Calculations on Sn₂Au₂YCa (P-3m1) with HSE06 yield a formation energy of -0.8 eV per atom.

Calculations on FeMnS3 (P21/m) with HSE06 yield a largest spin moment on one atom of 3.623 μB.